compound & system & theory & remark & result \\
\hline
the reaction CH2CHCHCH2* + O* → CH2CHCHCH* + OH* on Ru(10-11) & - & r²SCAN+rVV10//rev-vdW-DF2 & not checked against measurements & reaction energy (each species adsorbed separately) 0.21 eV \\
Al(CH$_3$)$_2$Cl* dissociation to Al(CH$_3$)$_2$* + Cl* at the (211) surface of rhodium & - & RPBE//rev-vdW-DF2 & this method puts whole depositions too far uphill & reaction energy (each species adsorbed separately) -0.25 eV \\
OH-terminated amorphous SiO$_2$ (4.1 OH nm⁻²) & reaction [C6H4N3]* + MoO2Cl2 → Cl* + [C6H4N3]MoO2Cl at a full inhibitor layer of benzotriazole (bound by benzotriazole + OH* → C6H4N3* + H2O; 2.1 per nm²), in-plane cell area 1.45 nm² & HSE06-D3(BJ)//r²SCAN+rVV10 & not checked against measurements; one patch of a glass that a learned potential made; the slab has a lower form & reaction energy (from the separated reactants to the adsorbed products) -0.42 eV; reaction energy (from the separated reactants to the separated products) 0.60 eV \\
OH-terminated amorphous Al$_2$O$_3$ (7.2 OH nm⁻²) & reaction [C4H9O3P]H* + Hf(NMe2)4 → [C4H9O3P]Hf(NMe2)3* + HNMe2 (Hf(NMe2)4 = tetrakis(dimethylamido)hafnium) at a full inhibitor layer of butylphosphonic acid (bound by BuPO3H2 + OH* → PC4H10O3* + H2O; 5.4 per nm²), in-plane cell area 1.11 nm² & optB88-vdW//r²SCAN+rVV10 & not checked against measurements; a chelated product may be lower; a product has no bond to the surface, and might desorb; one patch of a glass that a learned potential made; other bonds change too; the reference layer relaxed to a lower form; the slab has a lower form & reaction energy (from the separated reactants to the adsorbed products) -1.32 eV; reaction energy (from the separated reactants to the separated products) -0.60 eV \\